First-principles data

PBE+SOC predicts that ordered Ta0.5Nb0.5W (P2/m) has a density of states within about 0.4 eV of the Fermi level of 0.667 states/eV per atom. r2SCAN meta-GGA gives the V-Al-Sn compound V12AlSn3 (Pmmm) (pressurized to 10 GPa) a lattice constant a of 4.834 Å, a lattice constant b of 4.845 Å, a lattice constant c of 9.558 Å, a density of 7.377 g/cm³, a mean distance to the nearest neighbour of 2.436 Å and a shortest distance from V to its first shell of neighbours of 2.232 Å. MACE-MPA-0 (machine-learned potential) gives InGa4N4Sb (R3m) a volume of 16.1 Å³ per atom. DFT (PBE) predicts that half-Heusler TaFeSb (F-43m) (-1.5% [110] uniaxial strain) (remark: doubtful) has an electron effective mass of 0.34 electron masses. DFT (PBE) gives ordered NbAs0.5P0.5 (Imm2) (-1% [100] uniaxial strain) (remark: without LO-TO splitting) a highest zone-center phonon of 370 cm⁻¹. HSEsol predicts that VCuI2F (P2/m) (using the VCuBr2F cell parameters) has a largest spin moment on one atom of 2.630 μB. r2SCAN meta-GGA predicts that ordered Hf1.5Zr0.5NbN3 (P3m1) ((0001) plane strained biaxially by +2.4%) (remark: doubtful) has a shortest distance from Hf to its first shell of neighbours of 2.225 Å. SevenNet-l3i5 (machine-learned potential) gives Ba2HfSnSe6 (barium hafnium tin selenide) (P-3m1) an elastic constant C11 of 50.19 GPa, an elastic constant C12 of 26.57 GPa, an elastic constant C13 of 14.51 GPa, an elastic constant C33 of 59.18 GPa and an elastic constant C44 of -10.01 GPa. PET-MAD-S 1.6 (machine-learned potential) predicts that the Cd-Ag-Cu compound CdAgCu (Imma) has a volume of 16.7 Å³ per atom. DFT (PBE) gives WCrB8 (tungsten chromium boride) (C2/m) ((100) plane strained biaxially by -4.5%) a density of states within about 0.2 eV of the Fermi level of 0.103 states/eV per atom, an energy relative to the unstrained cell of 71.14 meV/atom and a mean in-plane stress, positive in tension of -33.46 GPa. rev-vdW-DF2 gives Sn2Te3S (Cm) a volume of 29.3 Å³ per atom. PET-OMat-S (machine-learned potential) gives SbVSe4 (P-6m2) (remark: doubtful: it includes the strain energy of another functional's geometry) a formation energy of -0.24 eV per atom. DFT (PBEsol) gives AuAsSSe (R3m) (at 3 GPa) an electron effective mass of 0.20 electron masses. revPBE gives ordered NaMnP0.5As0.5 (P4mm) (↑↓↑↓ spin stacking of (100) planes) (remark: doubtful: it includes the strain energy of another functional's geometry) an energy relative to the ferromagnetic start of -333.9 meV per Mn atom. DFT (PBEsol) predicts that LaRe3Si2 (P6/mmm) has a volume of 17.1 Å³ per atom. DFT (PBEsol) predicts that ordered InGa0.5Al0.5Se3 (R3) (+0.75% [0001] uniaxial strain) (remark: doubtful) has a density of states within about 0.2 eV of the Fermi level of 0.014 states/eV per atom.